orthorhombic SiP2 [Pnma, no. 62]; HSE06 hybrid DFT; computed layer band gap: 2.24 eV